Calculated properties

- clean W(110) surface, H2O adsorbed on a full inhibitor layer of pyrrole (bound by pyrrole → C4H4N* + ½ H2; 4.7 per nm²), 1.48 nm² of surface per supercell: r²SCAN+rVV10 shortest H–C distance between the molecule and the surface (H in the molecule, C in the surface) 1.94 Å, net QTAIM (Bader) charge of the adsorbed species -0.05 e